Calculated properties

Compound  Space group  Functional  Result
B2 F2 O5 Sc2  Cmmm  r2SCAN  highest zone-centre line's slope with pressure 7.79 cm⁻¹ per GPa; highest zone-centre line's Grüneisen parameter 0.57; slope with pressure of the highest Raman-active line 7.79 cm⁻¹ per GPa; least Grüneisen parameter of a zone-centre line above 50 cm⁻¹ -3.03; bulk modulus under hydrostatic pressure 109 GPa; highest vibration at Γ, without the longitudinal shift 1481 cm⁻¹
lithium silicide (Li₇Si₂)  P3̄m1  r2SCAN  highest zone-centre line's slope with pressure 12.94 cm⁻¹ per GPa; highest zone-centre line's Grüneisen parameter 1.05; highest Raman-active line's slope with pressure 12.94 cm⁻¹ per GPa; least Grüneisen parameter of a zone-centre line above 50 cm⁻¹ 0.55; bulk modulus under hydrostatic pressure 34 GPa
radium beryllium nitride (RaBe₂N₂)  I4/mcm  r2SCAN  highest zone-centre line's slope with pressure 12.46 cm⁻¹ per GPa; highest zone-centre line's Grüneisen parameter 1.22; highest Raman-active line's slope with pressure 12.46 cm⁻¹ per GPa; least Grüneisen parameter of a zone-centre line above 50 cm⁻¹ -8.54; bulk modulus under hydrostatic pressure 96 GPa; highest vibration at Γ, without the longitudinal shift 976 cm⁻¹
B2O3  Fdd2  r2SCAN  highest zone-centre line's slope with pressure 14.30 cm⁻¹ per GPa; highest zone-centre line's Grüneisen parameter 0.13; highest Raman-active line's slope with pressure 14.30 cm⁻¹ per GPa; least Grüneisen parameter of a zone-centre line above 50 cm⁻¹ -1.97; bulk modulus under hydrostatic pressure 14 GPa; highest vibration at Γ, without the longitudinal shift 1530 cm⁻¹
intermetallic MoZn₇  Fm3̄m  r2SCAN  highest zone-centre line's slope with pressure 4.60 cm⁻¹ per GPa; highest zone-centre line's Grüneisen parameter 2.22; least Grüneisen parameter of a zone-centre line above 50 cm⁻¹ 1.38; bulk modulus under hydrostatic pressure 118 GPa; highest vibration at Γ, without the longitudinal shift 244 cm⁻¹